hybrid DFT (HSE06) gives a $\mathrm{Sb_{Zn}}$ center in ordered ZnSe$_{0.25}$S$_{0.75}$ in P$\bar{4}$3m, No. 215 (ordered alloy) a distance between Sb and its nearest neighbor S in the 0 charge state of 2.58 Å, an antimony displacement from the lattice site in the 0 charge state of 0.67 Å, a distance between Sb and its nearest neighbor S in the -1 charge state of 2.64 Å and an antimony displacement from the lattice site in the -1 charge state of 0.77 Å.